Compound	Case	Functional	Remark	Electron affinity relative to the lower of the film's two vacuum levels [eV]
a free-standing (-111) film of 5 cation layers cut from monoclinic (P21/c) Hf0.5Zr0.5O2	Hf and Zr in alternate planes, with 5 H2O taken up on each face per 44 Å² cell	one-shot HSE06 on r²SCAN+rVV10 orbitals and geometries	not checked against measurements; some molecules are loosely bound and turn easily; sensitive to the arrangement of H; the k-mesh can miss a band edge	0.87